DFT results

At the LDA level, the In3Ga2P2As3(11-20) surface (space group R3m) (6.2 Å slab) (remark: doubtful: it includes the strain energy of another functional's geometry) shows a specific surface energy of 0.77 J/m².